First-principles data

cubic yttrium(III) oxide (Ia3̄, no. 206), Si(Y)–Al(Y) pair, charge 0, spin 1/2, on the Y site with 6 O at a mean 2.28 Å and the Y site with 6 O at a mean 2.28 Å, about C1 symmetry, nucleus: O with 4 Y at 2.22 to 2.37 Å, 2.37 Å from the atom with the most spin
functional: HSE06
remark: this charge is never the stable one
PAW-sphere p spin population of the atom: 0.012 electrons

rocksalt magnesium monoxide, N(O)–B(Mg) pair, charge -1, spin 1/2, about Cs symmetry, nucleus: O with 1 B at 1.50 Å and 5 Mg at 2.10 to 2.35 Å, 1.5 Å from the atom with the most spin
functional: HSE06
remark: this charge is never the stable one
PAW-sphere p spin population of the atom: 0.028 electrons

wurtzite aluminium nitride (P6₃mc, no. 186), Li(Al)–Hf(Al) pair, charge +1, spin 1, about Cs symmetry, nucleus: N with 3 Al at 1.89 to 1.91 Å and 1 Li at 2.14 Å, with the most spin, mean of 2 alike
functional: HSE06
PAW-sphere p spin population of the atom: 0.501 electrons

hafnon (hafnium(IV) silicate), V(O)–Si(Hf) pair, charge -1, spin 1/2, about C1 symmetry, nucleus: O with 2 Si at 1.65 to 1.75 Å and 1 Hf at 2.35 Å, 1.75 Å from the atom with the most spin
functional: HSE06
PAW-sphere p spin population of the atom: 0.035 electrons

ferroelectric orthorhombic hafnium dioxide, Zr(Hf)–Ta(Hf) pair, charge -1, spin 1, about C1 symmetry, nucleus: O with 2 Hf at 2.03 to 2.10 Å and 1 Zr at 2.16 Å, 3.56 Å from the atom with the most spin
functional: HSE06
remark: the electron may be partly the host's own
PAW-sphere p spin population of the atom: 0.010 electrons

α-quartz GeO2 (P3121), F on O's site next to Y on Ge's site, charge +1, spin 1/2, about C1 symmetry, nucleus: O with 1 Ge at 1.71 Å and 1 Y at 2.05 Å, 2.85 Å from the atom with the most spin
functional: HSE06
PAW-sphere p spin population of the atom: 0.030 electrons

alpha-aluminium oxide, Rhᵢ, charge 0, spin 1/2, about C1 symmetry, nucleus: O with 3 Al at 1.82 to 1.93 Å and 1 Rh at 2.03 Å, 2.03 Å from the atom with the most spin
functional: HSE06
PAW-sphere p spin population of the atom: 0.039 electrons

HfZrO₄ (hafnium zirconate) (Pc, no. 7), Ta(Hf)–Al(Hf) pair, polar orthorhombic phase, Hf and Zr in alternate (001) planes, charge +1, spin 1/2, about C1 symmetry, nucleus: O with 1 Al at 1.95 Å, 1 Zr at 2.37 Å and 1 Hf at 2.47 Å, with the most spin
functional: HSE06
PAW-sphere p spin population of the atom: 0.648 electrons

beta-Ga2O3 (C2/m), Ca on Ga's site next to F on O's site, charge +1, spin 1/2, on the O site with 3 Ga at a mean 1.91 Å and the Ga site with 6 O at a mean 2.00 Å, about C1 symmetry, nucleus: O with 3 Ga at 1.86 to 1.95 Å, 2.78 Å from the atom with the most spin
functional: HSE06
PAW-sphere p spin population of the atom: 0.034 electrons

α-gallium mononitride, Os(Ga), charge +3, spin 1, about C3v symmetry, nucleus: N with 1 Os at 1.88 Å and 3 Ga at 2.08 Å, 1.88 Å from the atom with the most spin
functional: HSE06
PAW-sphere p spin population of the atom: 0.101 electrons

c-boron nitride, O(N)–C(B) pair, charge -1, spin 1/2, about Cs symmetry, nucleus: N with 4 B at 1.52 to 1.57 Å, 3.53 Å from the atom with the most spin, mean of 2 alike
functional: HSE06
PAW-sphere p spin population of the atom: 0.005 electrons

monoclinic zirconium oxide (P2₁/c, no. 14), Co(Zr), charge +2, spin 5/2, about C1 symmetry, nucleus: O with 1 Co at 1.73 Å and 2 Zr at 2.26 Å, 1.73 Å from the atom with the most spin
functional: HSE06
remark: a lower, rearranged state exists; the ground state is unsure
PAW-sphere p spin population of the atom: 0.287 electrons

bixbyite In2O3 (Ia-3), Os on In's site, charge +3, spin 1, on the In site with 6 O at a mean 2.19 Å, about C2 symmetry, nucleus: O with 1 Os at 1.85 Å and 3 In at 2.38 to 2.44 Å, 1.85 Å from the atom with the most spin, mean of 2 alike
functional: HSE06
PAW-sphere p spin population of the atom: 0.074 electrons